First-principles data

compound  space group  system  theory  result  experiment
rhombohedral K4CdAs2  R-3m  -  HSE06@PBE  theoretical lowest direct bandgap 1.284 eV  -
tetragonal Ga5As4Sb  I-4m2  -  HSE12  theoretical lowest direct bandgap 1.303 eV  -
Al3P2As  Cm  -  r²SCAN+SOC  theoretical lowest direct bandgap 1.912 eV  -
α-GeTe  -  +0.75% shear, axes [0001] and [1-100]  optB88-vdW  theoretical lowest direct bandgap 0.977 eV  -
monoclinic Sc4GeO8  C2/m  -  PBEsol  theoretical lowest direct bandgap 3.602 eV  -
chalcopyrite AgInTe2  -  (100) biaxial strain, ε = -2.4%  HSE06  theoretical lowest direct bandgap 0.989 eV; elastic strain energy 5.452 meV per atom; mean biaxial stress (tension positive) -1.077 GPa  unstrained AgInTe2 (I-42d): smallest direct gap 1.12 eV (300 K, absorption)
trigonal Sc3In2YN6  P-3m1  -  r²SCAN+rVV10  theoretical lowest direct bandgap 1.770 eV  -
rhombohedral CsNa2Sb  R3m  -  PBEsol  theoretical lowest direct bandgap 0.271 eV  -